First-principles data

## Na2Sm2Ti3O10 (space group I4/mmm, No. 139)
DFT (r2SCAN) results
remark: has imaginary modes; without LO-TO splitting
top optical phonon: 902 cm⁻¹

## MgMnVF6 (space group P42nm, No. 102)
r²SCAN+U results
remark: without LO-TO splitting
top optical phonon: 535 cm⁻¹

## Na3Li3Sc2F12 (space group Ia-3d, No. 230)
DFT (r2SCAN) results
remark: without LO-TO splitting
top optical phonon: 608 cm⁻¹

## tetragonal BiOCl
r²SCAN+rVV10 results
remark: without LO-TO splitting
top optical phonon: 487 cm⁻¹

## Na3As (space group P63/mmc, No. 194)
DFT (r2SCAN) results
remark: without LO-TO splitting
top optical phonon: 217 cm⁻¹

## Ba8CaB6N12 (space group Pm-3m, No. 221)
DFT (r2SCAN) results
remark: has imaginary modes; without LO-TO splitting
top optical phonon: 1726 cm⁻¹

## LaNi2Si (space group R-3m, No. 166)
DFT (r2SCAN) results
remark: without LO-TO splitting
top optical phonon: 372 cm⁻¹

## Zr3N4 (space group Fd-3m)
DFT (r2SCAN) results
remark: without LO-TO splitting
top optical phonon: 785 cm⁻¹